Calculated properties

## SiO2 (P6222)
PBE+D3(BJ) results
remark: doubtful: it includes the strain energy of another functional's geometry
relative energy E_rel (reference: P1 structure): -42.89 meV/atom

## rhombohedral KIO3, initial structure: R3m
PBE+D3 results
relative energy E_rel (reference: P1 structure): 4.66 meV/atom